DFT results

Formula; Symmetry; System; Functional; Remark; Result
Lu₃Ir; Pnma; r2SCAN-optimized geometry with lattice parameters c < a < b; LAK; -; "ballistic-limit conductance per cross-sectional area, current crossing the (001) plane 0.271 ×10¹⁵ S/m²; ballistic-limit conductance per cross-sectional area, current crossing the (100) plane 0.247 ×10¹⁵ S/m²; ballistic-limit conductance per cross-sectional area, current crossing the (010) plane 0.282 ×10¹⁵ S/m²; ballistic-limit conductance per cross-sectional area, current crossing the (110) plane 0.264 ×10¹⁵ S/m²; ballistic-limit conductance per cross-sectional area, current crossing the (101) plane 0.257 ×10¹⁵ S/m²; ballistic-limit conductance per cross-sectional area, current crossing the (011) plane 0.279 ×10¹⁵ S/m²"
product complex of the gas-phase reaction SiCl3(CH2CH2CH3) + Si(NH2)4 → Si(NH2)3(NHSiCl2(CH2CH2CH3)) + HCl; -; "singlet; second reactant: a molecular model of an amino group; surface modeled: silicon nitride"; ωB97M-V//ωB97X-D3(BJ); not checked against measurements; 298 K enthalpy referenced to the isolated reactants -26.0 kJ mol⁻¹
gas-phase reaction HfCl4 + cyclo[OSiH2OSiH2] → Hf(OSiH2OSiH2Cl)Cl3; -; "second reactant: a molecular model of a siloxane ring of two Si; surface modeled: silica"; transition-state theory with Eckart tunneling on r2SCAN-D4//ωB97X-D3(BJ); "not checked against measurements; overstated, as the saddle lies below the reactants"; "base-10 logarithm of the limiting high-pressure rate constant k∞ in cm³ molecule⁻¹ s⁻¹ at 100 °C -9.6; base-10 logarithm of the limiting high-pressure rate constant k∞ in cm³ molecule⁻¹ s⁻¹ at 200 °C -9.8; base-10 logarithm of the limiting high-pressure rate constant k∞ in cm³ molecule⁻¹ s⁻¹ at 300 °C -10.2; base-10 logarithm of the limiting high-pressure rate constant k∞ in cm³ molecule⁻¹ s⁻¹ at 400 °C -10.7"
RuAl; Pm3̄m; [11̄1] step on the (110) surface, unreconstructed, monatomic step, from vicinal (4 3 1̄), terrace width 8.5 Å; RPBE on rescaled PBEsol geometries; such dipoles came out smaller than the few measured ones; electric dipole moment of one repeat length of step (positive for work function change ΔΦ < 0) 0.080 D
chlorine interstitial defect in a-In-Ga-O, In/Ga = 1/2; -; charge -1, as a chloride ion, with Cl bonded to Ga at 2.45 Å, In at 2.50 Å, In at 2.67 Å; r²SCAN; a learned potential made the glass; "highest harmonic LVM wavenumber of the defect in a rigid host 289 cm^-1; QTAIM charge of that Cl atom -0.63 e"
bare m-ZrO₂(1̄11) surface; -; "surface Zr atom (bonded to 6 O, and to O of the adsorbate; 0.8 Å below the adsorbate-free surface's top heavy atom; one of 2 alike) beside intact adsorbed HCOOH, surface coverage 0.75 nm⁻²"; r2SCAN ΔSCF on r2SCAN+rVV10 geometries; "its lab check passed, but had no case like this; at best metastable, as a reacted form is lower; less sure for a transition metal in a compound"; "Zr 3d5/2 binding energy shift relative to the substrate peak -0.08 eV; Zr 3d5/2 core-level shift excluding final-state screening, relative to the same line of the substrate -0.26 eV; final-state contribution to the Zr 3d5/2 core-level shift relative to the substrate peak 0.18 eV"
HfSi(210) surface reaction SiBrCl* → SiCl* + Br* (Si-terminated slab, cell edges b < c < a); -; -; rev-vdW-DF2; this method missed its lab check; forward barrier Ea,fwd, referenced to the adsorbed reactant 0.10 eV
Zn on Mo's site in free-standing monolayer 2H-MoS2; -; -; dielectric-dependent range-separated hybrid r2SCAN; such values missed their lab check; "(+1/0) CTL above the VBM 0.55 eV; donor ionization energy (+1/0) 2.20 eV; ε(+1/0) vs. vacuum -6.11 eV; acceptor ionization energy (0/-1) 1.44 eV; (0/-1) CTL below the CBM 1.31 eV; ε(0/-1) vs. vacuum -5.22 eV"